Computed values

[r²SCAN+U] orthorhombic Cr1 Li1 Na1 O4 [Cmcm]: total magnetic moment per atom = 0.0 μB/atom
[r²SCAN+D4] rhombohedral Nb3 Ta4 [R-3m]: total magnetic moment per atom = 0.0 μB/atom
[r2SCAN] Li2LaTa2O7 [I4/mmm]: total magnetic moment per atom = 0.0 μB/atom
[r2SCAN] Hf4InC2 [Cmcm]: total magnetic moment per atom = 0.0 μB/atom
[r²SCAN+rVV10] rhombohedral K1 La1 O2 [R-3m]: total magnetic moment per atom = 0.0 μB/atom
[r²SCAN+rVV10] tetragonal Ca1 Mo1 O6 Sr2 [I4/m]: total magnetic moment per atom = 0.0 μB/atom
[PBEsol] trigonal C1 In1 Nb1 V1 [P-3m1]: total magnetic moment per atom = 0.0 μB/atom
[r2SCAN] cubic O4 Sc2 Sr1 [Fd-3m]: total magnetic moment per atom = 0.0 μB/atom
[HSE06] monoclinic O6 Pb1 Ta2 [C2/c]: total magnetic moment per atom = 0.0 μB/atom
[r2SCAN] hexagonal C15 Fe5 Y12 [P-62m]: total magnetic moment per atom = 0.0 μB/atom
[r2SCAN] Ti2Nb5 [I4/mmm]: total magnetic moment per atom = 0.0 μB/atom
[r2SCAN] rhombohedral Ge2 Nd2 Zn15 [R-3m] (remark: 4f moments left out): total magnetic moment per atom = 0.0 μB/atom
[r2SCAN] orthorhombic Lu3 Sb2 Se1 [Immm]: total magnetic moment per atom = 0.0 μB/atom
[r2SCAN] BaAu10Pb [Pmmm]: total magnetic moment per atom = 0.0 μB/atom
[r2SCAN] antifluorite Li2Se [Fm-3m]: total magnetic moment per atom = 0.0 μB/atom
[r²SCAN+D4] rhombohedral Br2 S1 Sc2 [R-3m]: total magnetic moment per atom = 0.0 μB/atom